{"formula": "amorphous SiO2 with 4.1 OH per nm²", "case": "SiCl4 adsorbed, 1.45 nm² cell", "xc": "r²SCAN+rVV10", "remark": "one patch of a glass that a learned potential made; the reference surface relaxed to a lower form; the slab has a lower form", "supercell dipole moment change due to adsorption, positive when the positive end points to the vacuum [e Å]": -0.09, "zero-point vibrational energy correction to E_ads [eV]": 0.01, "ΔS_ads^harm at 250 °C, 1 bar [J/(mol K)]": -148}
{"formula": "non-crystalline Si₃N₄ with 4.3 surface NH₂ and 4.3 surface NH per square nanometer", "case": "pinacolborane adsorbed, A = 1.16 nm² per cell", "xc": "r²SCAN+rVV10", "remark": "one patch of a glass that a learned potential made; the slab has a lower form", "supercell dipole moment change due to adsorption, positive when the positive end points to the vacuum [e Å]": -0.23, "zero-point vibrational energy correction to E_ads [eV]": 0.07, "ΔS_ads^harm at 250 °C, 1 bar [J/(mol K)]": -196}